DFT results

weberite-type Ca2Sb2O7, ion: Cu, by: interstitial, directions: 1 by r²SCAN (on a learned potential's structures, which DFT didn't relax again where its forces were small, with any size correction from that potential's own relaxations) -> Cu interstitial migration barrier 0.82 eV
BaZrGe3O9 in P-6c2, #188, ion: Cu, by: interstitial, directions: 1 by r²SCAN (on a learned potential's structures, which DFT didn't relax again where its forces were small, with any size correction from that potential's own relaxations) -> Cu interstitial migration barrier 1.09 eV
Lu2Pt2O7 (lutetium platinum oxide) in Fd-3m, #227, ion: Cu, by: interstitial, directions: 1 by r²SCAN (on a learned potential's structures, which DFT didn't relax again where its forces were small, with any size correction from that potential's own relaxations) -> Cu interstitial migration barrier 2.17 eV
hexagonal perovskite Ba5Nb4O15, ion: Cu, by: interstitial, directions: 1 by r²SCAN (on a learned potential's structures, which DFT didn't relax again where its forces were small, with any size correction from that potential's own relaxations) -> Cu interstitial migration barrier 1.46 eV
Sr2BeGe2O7 in P-421m, ion: Cu, by: interstitial, directions: 1 by r²SCAN (on a learned potential's structures, which DFT didn't relax again where its forces were small, with any size correction from that potential's own relaxations) -> Cu interstitial migration barrier 1.82 eV